{"compound": "WGeSi(1 1 0) surface", "space_group": "I4mm", "system": "thickness t = 13.9 Å", "method": "r2SCAN+D3(BJ)-ATM", "surface energy σ [J m-2]": 2.42}
{"compound": "WMoGeSi3", "space_group": "P4mm", "method": "LDA", "mean density of states in a window of roughly ±0.4 eV centred on EF [states/eV per atom]": 0.159}
{"compound": "PdNiGeSi", "space_group": "Pmc21", "method": "PET-OMat-S (machine-learned potential)", "lowest q = 0 optical phonon frequency ν_opt (minus sign if imaginary) [cm^-1]": 112.0}
{"compound": "InGaSe2(1 1 0) surface", "space_group": "P4/mmm", "system": "thickness t = 5.7 Å", "method": "PET-MAD-S 1.6 (machine-learned potential)", "surface energy σ [J m-2]": 0.21}